DFT results

At the DFT (r2SCAN) level, the (100) surface of Cd2ZrO4 (C2/m) shows a specific surface energy of 0.67 J/m².
According to Boltzmann equation in r2SCAN+rVV10, with Hg's mass set to 112.4, Cd3HgTe4 (P-43m) (temperature: 300, mass of: Hg, mass: 112.4) has a wave-like tunneling fraction of the lattice thermal conductivity at room temperature from the Boltzmann transport equation in r2SCAN with the mass of one element altered of 7.00 %, a four-phonon contribution to the total scattering rate of heat-carrying phonons at room temperature with one element's mass modified (BTE, r2SCAN) of 39.0 %, a phonon mean free path at 50% cumulative lattice thermal conductivity at room temperature (BTE, r2SCAN, one element's mass changed) of 32.0 nm, a r2SCAN phonon thermal conductivity in the a direction at room temperature from Boltzmann transport theory with one element's mass artificially altered of 1.77 W m⁻¹ K⁻¹, a b-axis lattice thermal conductivity at room temperature (BTE, r2SCAN) with the atomic mass of one element changed of 1.77 W m⁻¹ K⁻¹ and a lattice thermal conductivity along the c axis at room temperature (BTE, r2SCAN, one element's mass modified) of 1.77 W m⁻¹ K⁻¹.